Relaxed structures from a DFT study of the step O-H* + MoOCl4 → O-MoOCl3* + HCl on hydroxylated monoclinic HfO2(-111), with 2.3 terminal OH and 2.3 bridging OH per nm²

They can include metastable forms, forms that only their symmetry keeps from distorting, and reference structures, such as a clean host or a free molecule. Many lattices were held, and may come from another functional. Learned potentials proposed many of the starting structures, and made any amorphous part.

A slab (3 Cl, 11 H, 36 Hf, 1 Mo and 79 O atoms), relaxed in r2SCAN+rVV10 with the first 45 atoms held:
130
Lattice="11.8704 0 0 -4.9449 11.0328 0 0 0 23" pbc="T T F"
H 5.751 0.775 4.754
H 0.148 4.439 4.75
H 6.411 8.122 4.751
O 6.536 0.742 5.306
O 0.933 4.409 5.303
O 7.196 8.091 5.304
H 7.313 2.317 5.539
H 1.708 5.995 5.537
H -3.897 9.674 5.537
O 7.827 3.063 5.944
O 2.221 6.74 5.943
O -3.384 10.418 5.944
O 10.59 0.437 6.467
O 4.985 4.115 6.467
O -0.62 7.793 6.467
O 4.18 0.523 6.641
O -1.425 4.201 6.641
O 4.84 7.878 6.641
Hf 9.5 2.307 7.013
Hf 3.895 5.984 7.013
Hf -1.71 9.662 7.013
O 1.743 1.992 7.059
O 8.008 5.67 7.058
O 2.403 9.348 7.057
Hf 6.26 0.164 7.235
Hf 3.756 2.563 7.218
Hf 0.655 3.841 7.234
Hf -1.849 6.241 7.217
Hf 6.92 7.519 7.234
Hf 4.416 9.918 7.217
O 8.253 0.694 7.278
O 2.648 4.372 7.278
O -2.957 8.05 7.277
Hf 0.508 0.409 7.537
Hf 6.774 4.087 7.537
Hf 1.168 7.764 7.537
O 5.817 2.116 7.938
O 0.213 5.793 7.937
O 6.478 9.47 7.937
O -0.556 2.245 8.128
O 5.71 5.923 8.128
O 0.104 9.6 8.128
O 8.502 3.201 8.478
O 2.897 6.879 8.478
O -2.708 10.556 8.478
O 3.703 2.771 9.178
O -1.902 6.462 9.189
O 4.373 10.139 9.179
O 6.605 0.146 9.539
O 1.008 3.834 9.523
O 7.29 7.522 9.548
O 0.209 0.29 9.699
O 6.476 3.986 9.686
O 0.857 7.659 9.694
Hf 5.496 1.982 10.038
Hf -0.117 5.662 10.049
Hf 6.15 9.333 10.034
Hf -0.263 2.286 10.286
O -1.391 4.09 10.313
Hf 6 5.971 10.285
O 4.878 7.767 10.298
Hf 0.377 9.639 10.341
O 4.223 0.414 10.352
O 4.032 5.37 10.438
O -1.6 9.036 10.442
O 9.642 1.67 10.46
Hf 8.515 3.492 10.501
Hf 2.903 7.18 10.495
Hf -2.684 10.86 10.503
Hf 8.355 0.116 10.723
Hf 2.758 3.811 10.711
Hf -2.831 7.454 10.758
O 1.784 1.804 11.079
O 8.037 5.475 11.106
O 2.414 9.167 11.082
O 7.236 1.95 11.236
O 1.631 5.634 11.239
O -3.973 9.309 11.307
O 4.546 3.004 11.574
O -1.073 6.642 11.629
O 5.157 10.244 11.6
O -0.236 2.666 12.287
O 6.039 6.349 12.309
O 0.319 9.868 12.388
O 3.233 7.204 12.637
O 8.818 3.515 12.654
O -2.331 10.894 12.696
O 8.041 0.004 12.814
O 2.434 3.697 12.793
O -3.151 7.38 12.876
Hf 1.488 1.734 13.213
Hf 7.742 5.362 13.239
Hf 2.131 9.04 13.208
O 0.189 0.163 13.363
Hf -3.627 9.372 13.438
O 5.601 1.415 13.521
Hf 7.604 1.936 13.548
Hf 4.497 3.252 13.532
Hf 2 5.622 13.53
Hf 5.139 10.59 13.547
O -0.004 5.088 13.554
Hf -1.099 6.855 13.635
O 0.91 7.45 13.646
O 6.511 3.783 13.652
Hf -1.252 3.472 13.783
Hf 5.014 7.165 13.801
O 6.341 8.802 13.771
Hf -0.574 10.918 13.95
O 9.695 1.564 14.126
O 4.079 5.279 14.116
O 3.264 1.752 14.267
O -2.361 5.303 14.304
O 3.936 9.001 14.273
O -1.711 8.929 14.378
O 0.428 2.687 14.818
O 6.63 6.267 14.832
O 1.226 10.054 14.765
H 0.954 3.418 15.241
H 1.691 10.715 15.319
O 1.764 4.977 15.442
O 7.354 1.457 15.489
H 7.202 6.75 15.466
Cl -3.847 10.368 15.937
H 2.546 4.938 16
H 8.12 1.472 16.07
O 8.483 7.554 16.2
Cl -0.366 7.183 16.375
Mo -2.155 8.682 16.571
Cl -0.819 10.86 16.551
O -2.202 8.839 18.238

A slab (3 Cl, 11 H, 36 Hf, 1 Mo and 79 O atoms), relaxed in rev-vdW-DF2 with the first 45 atoms held:
130
Lattice="11.8704 0 0 -4.9449 11.0328 0 0 0 23" pbc="T T F"
H 5.751 0.775 4.754
H 0.148 4.439 4.75
H 6.411 8.122 4.751
O 6.536 0.742 5.306
O 0.933 4.409 5.303
O 7.196 8.091 5.304
H 7.313 2.317 5.539
H 1.708 5.995 5.537
H -3.897 9.674 5.537
O 7.827 3.063 5.944
O 2.221 6.74 5.943
O -3.384 10.418 5.944
O 10.59 0.437 6.467
O 4.985 4.115 6.467
O -0.62 7.793 6.467
O 4.18 0.523 6.641
O -1.425 4.201 6.641
O 4.84 7.878 6.641
Hf 9.5 2.307 7.013
Hf 3.895 5.984 7.013
Hf -1.71 9.662 7.013
O 1.743 1.992 7.059
O 8.008 5.67 7.058
O 2.403 9.348 7.057
Hf 6.26 0.164 7.235
Hf 3.756 2.563 7.218
Hf 0.655 3.841 7.234
Hf -1.849 6.241 7.217
Hf 6.92 7.519 7.234
Hf 4.416 9.918 7.217
O 8.253 0.694 7.278
O 2.648 4.372 7.278
O -2.957 8.05 7.277
Hf 0.508 0.409 7.537
Hf 6.774 4.087 7.537
Hf 1.168 7.764 7.537
O 5.817 2.116 7.938
O 0.213 5.793 7.937
O 6.478 9.47 7.937
O -0.556 2.245 8.128
O 5.71 5.923 8.128
O 0.104 9.6 8.128
O 8.502 3.201 8.478
O 2.897 6.879 8.478
O -2.708 10.556 8.478
O 3.698 2.768 9.191
O -1.907 6.46 9.203
O 4.368 10.137 9.192
O 1.012 3.835 9.537
O 6.607 0.145 9.553
O 7.293 7.523 9.563
O 0.208 0.285 9.716
O 6.475 3.981 9.702
O 0.856 7.654 9.711
Hf 5.496 1.98 10.052
Hf -0.118 5.662 10.064
Hf 6.149 9.332 10.05
Hf -0.261 2.286 10.309
O -1.394 4.088 10.335
Hf 6.002 5.97 10.309
O 4.874 7.765 10.32
O 4.219 0.412 10.376
Hf 0.379 9.638 10.367
O 9.641 1.665 10.475
Hf 8.509 3.484 10.52
O 4.031 5.363 10.452
Hf 2.896 7.173 10.515
O -1.602 9.03 10.456
Hf -2.691 10.853 10.521
Hf 2.756 3.804 10.743
Hf 8.353 0.11 10.755
Hf -2.833 7.447 10.79
O 1.781 1.8 11.11
O 8.033 5.47 11.136
O 2.412 9.162 11.114
O 7.23 1.942 11.274
O 1.625 5.626 11.278
O -3.978 9.302 11.344
O 4.55 2.997 11.611
O 5.161 10.239 11.636
O -1.069 6.637 11.666
O -0.248 2.656 12.324
O 6.027 6.335 12.347
O 0.309 9.853 12.426
O 8.818 3.507 12.689
O 3.233 7.195 12.673
O -2.329 10.889 12.73
O 2.433 3.687 12.838
O -3.154 7.368 12.92
O 3.092 11.026 12.859
Hf 1.486 1.726 13.259
Hf 7.74 5.351 13.285
Hf 2.127 9.031 13.256
O 0.186 0.157 13.425
Hf -3.623 9.365 13.492
O 5.598 1.399 13.566
Hf 7.602 1.926 13.606
Hf 4.493 3.236 13.58
O -0.005 5.076 13.599
Hf 1.999 5.615 13.587
Hf 5.133 10.574 13.596
O 6.509 3.771 13.719
Hf -1.106 6.848 13.684
O 0.907 7.443 13.714
Hf -1.255 3.458 13.841
O 6.338 8.79 13.818
Hf 5.012 7.151 13.861
Hf -0.581 10.898 14.011
O 9.688 1.552 14.195
O 4.073 5.267 14.187
O 3.259 1.737 14.337
O 3.93 8.988 14.341
O -2.365 5.291 14.371
O -1.716 8.917 14.439
O 1.225 10.046 14.828
O 0.431 2.678 14.879
O 6.635 6.256 14.892
H 0.962 3.426 15.305
H 1.703 10.738 15.363
O 1.75 4.955 15.509
H 7.218 6.738 15.537
O 7.341 1.413 15.553
Cl -3.86 10.342 16.004
H 8.111 1.428 16.145
H 2.54 4.907 16.074
O 8.472 7.525 16.293
Cl -0.359 7.188 16.451
Cl -0.835 10.84 16.627
Mo -2.162 8.668 16.668
O -2.215 8.828 18.347

A slab (3 Cl, 11 H, 36 Hf, 1 Mo and 79 O atoms), relaxed in PBEsol with the first 45 atoms held:
130
Lattice="11.8704 0 0 -4.9449 11.0328 0 0 0 23" pbc="T T F"
H 5.751 0.775 4.754
H 0.148 4.439 4.75
H 6.411 8.122 4.751
O 6.536 0.742 5.306
O 0.933 4.409 5.303
O 7.196 8.091 5.304
H 7.313 2.317 5.539
H 1.708 5.995 5.537
H -3.897 9.674 5.537
O 7.827 3.063 5.944
O 2.221 6.74 5.943
O -3.384 10.418 5.944
O 10.59 0.437 6.467
O 4.985 4.115 6.467
O -0.62 7.793 6.467
O 4.18 0.523 6.641
O -1.425 4.201 6.641
O 4.84 7.878 6.641
Hf 9.5 2.307 7.013
Hf 3.895 5.984 7.013
Hf -1.71 9.662 7.013
O 1.743 1.992 7.059
O 8.008 5.67 7.058
O 2.403 9.348 7.057
Hf 6.26 0.164 7.235
Hf 3.756 2.563 7.218
Hf 0.655 3.841 7.234
Hf -1.849 6.241 7.217
Hf 6.92 7.519 7.234
Hf 4.416 9.918 7.217
O 8.253 0.694 7.278
O 2.648 4.372 7.278
O -2.957 8.05 7.277
Hf 0.508 0.409 7.537
Hf 6.774 4.087 7.537
Hf 1.168 7.764 7.537
O 5.817 2.116 7.938
O 0.213 5.793 7.937
O 6.478 9.47 7.937
O -0.556 2.245 8.128
O 5.71 5.923 8.128
O 0.104 9.6 8.128
O 8.502 3.201 8.478
O 2.897 6.879 8.478
O -2.708 10.556 8.478
O 3.704 2.771 9.179
O -1.902 6.464 9.19
O 4.373 10.137 9.179
O 6.604 0.149 9.54
O 1.008 3.838 9.525
O 7.289 7.524 9.55
O 0.212 0.29 9.697
O 6.478 3.985 9.685
O 0.86 7.659 9.694
Hf 5.495 1.978 10.033
Hf -0.12 5.66 10.045
Hf 6.151 9.329 10.03
Hf -0.26 2.288 10.285
O -1.394 4.089 10.31
Hf 6.002 5.973 10.286
O 4.875 7.767 10.299
Hf 0.38 9.642 10.343
O 4.219 0.414 10.35
O 4.032 5.372 10.441
O -1.6 9.038 10.446
O 9.641 1.674 10.461
Hf 8.511 3.492 10.502
Hf 2.898 7.18 10.499
Hf -2.69 10.859 10.507
Hf 8.357 0.119 10.724
Hf 2.759 3.813 10.715
Hf -2.83 7.459 10.766
O 1.778 1.805 11.084
O 8.029 5.476 11.109
O 2.409 9.168 11.088
O 7.234 1.948 11.244
O 1.629 5.632 11.247
O -3.975 9.309 11.311
O 4.55 3.005 11.573
O -1.073 6.642 11.627
O 5.162 10.25 11.595
O -0.243 2.665 12.286
O 6.029 6.344 12.312
O 0.311 9.868 12.388
O 3.228 7.201 12.642
O 8.813 3.516 12.654
O -2.336 10.894 12.701
O 8.044 0.004 12.808
O 2.439 3.696 12.792
O -3.152 7.379 12.878
Hf 1.482 1.735 13.222
Hf 7.737 5.359 13.243
Hf 2.121 9.043 13.22
O 0.185 0.166 13.384
Hf -3.626 9.375 13.448
O 5.6 1.422 13.526
Hf 7.607 1.936 13.534
Hf 4.493 3.249 13.53
Hf 1.999 5.624 13.524
Hf 5.133 10.585 13.542
O -0.004 5.091 13.552
Hf -1.107 6.85 13.636
O 6.512 3.778 13.682
O 0.909 7.449 13.672
Hf -1.248 3.469 13.79
Hf 5.014 7.162 13.808
O 6.336 8.806 13.772
Hf -0.571 10.916 13.956
O 9.685 1.567 14.138
O 4.068 5.28 14.137
O 3.268 1.75 14.272
O -2.361 5.299 14.302
O 3.937 9.002 14.269
O -1.715 8.919 14.382
O 0.438 2.711 14.81
O 6.635 6.276 14.83
O 1.239 10.092 14.762
H 0.98 3.497 15.204
H 1.73 10.843 15.236
O 1.742 4.897 15.422
O 7.351 1.328 15.459
H 7.231 6.782 15.457
Cl -3.837 10.357 15.929
H 8.147 1.309 16.017
H 2.544 4.828 15.967
O 8.435 7.557 16.196
Cl -0.413 7.148 16.36
Cl -0.838 10.81 16.546
Mo -2.172 8.668 16.559
O -2.195 8.818 18.234
